formula & space group & case & theory & result \\
\hline
intermetallic RhIn$_2$ & P$\bar{6}$2m & (10$\bar{1}$0) facet, thickness t = 19.2 Å & PBEsol & electron work function 4.4 eV \\
orthorhombic distrontium silicide & Pnma & V$_{Sr}$ (q = 0) center (3-fold site), 24-atom supercell, Sr-rich conditions & r2SCAN & ΔE$_f$ 2.6 eV \\
V4Cr3 & Cm & (010) surface, 7.2 Å film & r2SCAN+rVV10 & electron work function 4.1 eV \\
intermetallic Ti$_5$MnIr$_6$ & Immm & Pt$_{Ir}$ center (13-fold site), 1 out of 12 & PBEsol+DMFT & largest screened d-shell local moment in the paramagnetic phase 3.225 μB; largest unscreened (instantaneous) d-shell local moment 3.473 μB \\
La3Pt2Ge4 & C2/m & (010) surface, 8.7 Å film & MACE-MPA-0 (machine-learned potential) & E$_{surf}$ 1.0 J/m² \\
intermetallic Pt$_2$NiIn$_4$ & R$\bar{3}$m & - & BEEF-vdW & theoretical energy band gap 0.0 eV \\
Mg2MoPd9 & P4/mmm & In substituting for Mg, 1 in 8 & r2SCAN & density of states within about 0.4 eV of the Fermi energy 0.695 states/eV per atom \\
Ca2Pt3Cu & R-3m & - & HISS & density of states within about 0.4 eV of the Fermi energy 0.374 states/eV per atom \\